polar orthorhombic (Pca21) Hf0.5Zr0.5O2 with Al on 6.25% of the cation sites and compensating vacancies on 1.56% of the O sites, (001) film at 0% biaxial strain, one quasi-random Hf15Zr15Al2O63 cell, uniform polarization reversal with oxygen crossing the cation planes, through Pbcm by r2SCAN (remark: the same calculation in r2SCAN+rVV10 missed its lab check; real films switch at far lower fields) => forward-switching intrinsic E_c, from the steepest gradient of the energy–polarization path 18.6 MV/cm, E_c,int from the path's maximum slope, backward direction 15.4 MV/cm